DFT results

(-111)-oriented HfF₄ surface, reaction Hf* + F* + CH3OH(g) → Hf(OCH3)* + HF(g) at a top Hf atom (originally bonded to 6 F), 1.78 nm² cell; HSE06-D3(BJ)//r²SCAN+rVV10 (remark: not checked against measurements); energy change on ligand uptake: -0.01 eV
fluorinated alpha-Al₂O₃(0001), 10.2 F/nm², reaction Al(THF)* + THF(g) → Al(THF)2* at a top Al atom (originally bonded to 3 F and 3 O), in a rebuilt form of the surface, 1.37 nm² cell; RPBE//r²SCAN+rVV10 (remark: not checked against measurements; a state may be metastable; the surface has many rebuilt forms, and lower ones may exist); energy change on ligand uptake: 0.88 eV
(-111)-oriented HfF₄ surface, reaction HfCl3* + F* + HCl(g) → HfCl4* + HF(g) at a top Hf atom (originally bonded to 6 F), 1.78 nm² cell; rev-vdW-DF2//r²SCAN+rVV10 (remark: not checked against measurements; a state may be metastable); energy change on ligand uptake: 0.77 eV
fluorine-terminated m-HfO₂(-111) with a F surface density of 18.3 nm⁻², reaction Hf* + N2H4(g) → Hf(N2H4)* at a top Hf atom (originally bonded to 6 F; already out on the surface, 6.3 Å from its lattice site), in a rebuilt form of the surface, 1.31 nm² cell; HSE06-D3(BJ)//r²SCAN+rVV10 (remark: not checked against measurements; the surface has many rebuilt forms, and lower ones may exist; the surface is metastable, as it has a lower form); energy change on ligand uptake: -1.41 eV
(10-14)-oriented MnCl₂ surface, reaction Mn(C2H5)* + Cl* + C2H6(g) → Mn(C2H5)2* + HCl(g) at a top Mn atom (originally bonded to 5 Cl), 1.58 nm² cell; RPBE//r²SCAN+rVV10 (remark: not checked against measurements; a state may be metastable); energy change on ligand uptake: 2.74 eV
bare rutile GeO2(110), reaction Ge(HCOO)2* + HCOOH(g) → Ge(HCOO)3* + H* (on O) at a top Ge atom (originally bonded to 5 O), 1.43 nm² cell; RPBE//r²SCAN+rVV10 (remark: not checked against measurements; a state may be metastable; sensitive to the slab's thickness); energy change on ligand uptake: -0.12 eV
GaN(0001), with three F for every four top Ga atoms, reaction Ga* + F* + SiBr4(g) → GaBr* + SiFBr3(g) at a top Ga atom (originally bonded to 3 N and 3 F), 1.40 nm² cell; rev-vdW-DF2//r²SCAN+rVV10 (remark: not checked against measurements; the polar slab has an unscreened field); energy change on ligand uptake: -1.18 eV
β-ZrF₄(100) with one extra ZrF₄ unit, reaction Zr* + NMe3(g) → Zr(NMe3)* at the added Zr atom (originally bonded to 6 F), 1.54 nm² cell; RPBE//r²SCAN+rVV10 (remark: not checked against measurements); energy change on ligand uptake: -0.55 eV
(0001)-oriented LaF₃ surface, reaction La(OH)* + F* + H2O(g) → La(OH)2* + HF(g) at a top La atom (originally bonded to 9 F), 1.33 nm² cell; HSE06-D3(BJ)//r²SCAN+rVV10 (remark: not checked against measurements); energy change on ligand uptake: 0.56 eV
fluorinated bixbyite In₂O₃(111), F areal density 3.4 × 10¹⁴ cm⁻², reaction In(OiPr)2* + F* + iPrOH(g) → In(OiPr)3* + HF(g) at a top In atom (originally bonded to 3 O and 3 F), 1.78 nm² cell; r²SCAN+rVV10 (remark: not checked against measurements; a state may be metastable); energy change on ligand uptake: 0.17 eV
bare beta-Ga₂O₃(010), reaction GaCl3(CH3CN)* + CH3CN(g) → GaCl3(CH3CN)2* at a top Ga atom (originally bonded to 3 O), 1.37 nm² cell; ωB97M-V//r²SCAN+rVV10 (remark: not checked against measurements; a state may be metastable; the surface is metastable, as it has a lower form); energy change on ligand uptake: -0.70 eV
GaF₃(01-12) surface at its five-coordinated site, reaction Ga* + F* + CH3SH(g) → Ga(SCH3)* + HF(g) at a top Ga atom (originally bonded to 5 F), 2.01 nm² cell; HSE06-D3(BJ)//r²SCAN+rVV10 (remark: not checked against measurements); energy change on ligand uptake: -0.34 eV
α-AlF₃(11-20) slab, reaction Al(Me2amd)2* + F* + H(Me2amd)(g) → Al(Me2amd)3* + HF(g) (Me2amd = N,N'-dimethylacetamidinate) at a top Al atom (originally bonded to 5 F), 1.39 nm² cell; ωB97M-V//r²SCAN+rVV10 (remark: not checked against measurements; a state may be metastable); energy change on ligand uptake: 1.41 eV
CuCl2(001), reaction Cu* + Cl* + iPrOH(g) → Cu(OiPr)* + HCl(g) at a top Cu atom (originally bonded to 4 Cl), 1.67 nm² cell; HSE06-D3(BJ)//r²SCAN+rVV10 (remark: not checked against measurements; a lower magnetic state may exist); energy change on ligand uptake: 0.68 eV
NiCl₂(10-14) carrying one additional NiCl₂ formula unit, reaction NiI* + Cl* + HI(g) → NiI2* + HCl(g) at the added Ni atom (originally bonded to 4 Cl), 1.44 nm² cell; r²SCAN+rVV10 (remark: not checked against measurements; a lower magnetic state may exist); energy change on ligand uptake: -0.19 eV